Computed values

| formula | space group | case | theory | result |
|---|---|---|---|---|
| trigonal In5AlN6 | P3m1 | - | PET-MAD-S 1.6 (machine-learned potential) | softest optical mode frequency at q = 0 (negative if unstable) 50.18 cm^-1 |
| BaAl2Se2Te2 | Cccm | -1% uniaxial strain along [100] | DFT-r2SCAN | softest optical mode frequency at q = 0 (negative if unstable) 27.64 cm^-1; mean electronic dielectric constant ε_∞ 5.308; mean long-wavelength refractive index 2.304 |
| tetragonal Ta5V | P4/mmm | - | DFT-PBEsol | softest optical mode frequency at q = 0 (negative if unstable) 55.48 cm^-1 |
| monoclinic In2Ga5Sb4As3 | Cm | - | DFT-PBEsol | softest optical mode frequency at q = 0 (negative if unstable) 36.10 cm^-1 |
| rhombohedral HgZnSSe | R3m | -1.5% biaxial strain in the (0001) plane | DFT-PBEsol | softest optical mode frequency at q = 0 (negative if unstable) 20.76 cm^-1 |
| tetragonal SrLa2Ga3 | P4/mmm | - | DFT-r2SCAN | softest optical mode frequency at q = 0 (negative if unstable) 52.71 cm^-1 |
| orthorhombic Zn7S3Te4 | Imm2 | +3% shear strain between [001] and [100] | PET-OMat-S (machine-learned potential) | softest optical mode frequency at q = 0 (negative if unstable) 36.09 cm^-1 |
| wurtzite ZnTe | - | +3% biaxial strain in the (11-20) plane, other dimensions held | MACE-MPA-0 (machine-learned potential) | softest optical mode frequency at q = 0 (negative if unstable) 46.16 cm^-1 |
| hexagonal Sc2ZnC | P63/mmc | - | DFT-PBEsol | softest optical mode frequency at q = 0 (negative if unstable) 36.29 cm^-1 |
| monoclinic Au4H4SeS3 | Cm | -1.6% biaxial strain in the (100) plane | r²SCAN+D3(BJ) | softest optical mode frequency at q = 0 (negative if unstable) 34.54 cm^-1 |
| monoclinic Pb2TeSe6 | C2/m | - | r²SCAN+rVV10 | softest optical mode frequency at q = 0 (negative if unstable) -117.6 cm^-1 |
| trigonal SnGeSi | P3m1 | -2% biaxial strain in the (0001) plane | DFT-PBEsol | softest optical mode frequency at q = 0 (negative if unstable) 42.37 cm^-1 |